O6 Pd1 Y2 Zn1 (space group R-3) was studied in MACE-MPA-0 (machine-learned potential), where its Hill-averaged shear modulus GH equals 38.73 GPa, its Young's modulus (Voigt–Reuss–Hill average) equals 102.8 GPa, its elastic tensor component C11 equals 218.8 GPa, its elastic tensor component C12 equals 126.9 GPa, its elastic tensor component C13 equals 56.67 GPa and its elastic tensor component C33 equals 95.84 GPa.

CoPtNi5 (space group R3m) was studied in EAM (force field), where its Hill-averaged shear modulus GH equals 69.09 GPa, its Young's modulus (Voigt–Reuss–Hill average) equals 183.7 GPa, its elastic tensor component C11 equals 293.9 GPa, its elastic tensor component C12 equals 135.8 GPa, its elastic tensor component C13 equals 113.0 GPa and its elastic tensor component C33 equals 303.5 GPa.